{"formula": "hexagonal W₃HfS₈", "sg": "P6̄m2", "xc": "GFN1-xTB (tight binding)", "volume [Å³/atom]": 18.1}
{"formula": "rhombohedral CdSnN₂", "sg": "R3m", "case": "at 3 GPa", "xc": "PET-MAD-S 1.6 (machine-learned potential)", "volume [Å³/atom]": 15.4}